Simulation summary

H/Al3Ti(110) (adatom, Al-terminated surface, preadsorbed C at 12.1 nm⁻²), slab area 1.4 × 10⁻¹⁴ cm² per cell by rev-vdW-DF2 (remark: the surface itself rearranges; the layer rearranges into a lower form than its reference; the layer has a lower arrangement that the search missed; the search may have missed a lower arrangement of the layer; may include a further rebuilding of the surface) -> highest unscaled harmonic adsorbate frequency ω_max 1375 cm^-1